First-principles data

MEAM (force field) gives the PtCu2 (100) surface (C2/m) (slab thickness = 15.8 Å) a surface energy σ of 1.94 J/m^2.